Simulation summary

K2Ni5Si4 (No. 12) / DFT (r2SCAN) / magnetic moment per atom: 0.0 μ_B/atom